Calculated properties

MgNiP [P-62m, hexagonal] by r2SCAN meta-GGA => mean Bader charge (Mg) 1.66 e, mean Bader charge (Ni) -0.14 e, mean Bader charge (P) -1.52 e
FeNO [I4/mmm, tetragonal] by r2SCAN meta-GGA => volume 10.6 Å³ per atom